Computed values

At the LAK on r2SCAN geometries level, an O atom (neighbours Ga at 1.86 Å (which has 4 O), Zn at 2.05 Å (5 O), Ga at 2.06 Å (3 O), In at 2.36 Å (5 O); 2.63 Å from the defect) at an O vacancy (charge 0; the missing O was bonded to 2 In, 1 Ga and 1 Zn; nearest metals Ga at 1.5 Å, Zn at 2.2 Å, In at 2.3 Å, In at 2.8 Å and Ga at 3.3 Å) in amorphous InGaZnO4 (cooled at 270 K/ps) (remark: such values missed their lab check; a learned potential made the glass) shows a ¹⁷O C_Q of 2.54 MHz and an asymmetry ηQ of the quadrupole coupling tensor of 0.62.